Simulation summary

- orthorhombic PtNiYB2C in Cmmm, #65, 2/2 superlattice: HSE06 heat of formation -0.62 eV per atom
- tetragonal IrLaAs in I41md, #109: r2SCAN V/N 22.2 Å³ per atom